DFT results

Y4N2S3 in C2/m by r²SCAN with spin–orbit coupling → hole-band spin splitting 0.00 meV, valence-band linear Rashba/Dresselhaus spin-splitting coefficient 0.00 eV Å, conduction band spin-splitting energy 0.00 meV, conduction band spin splitting parameter αc 0.00 eV Å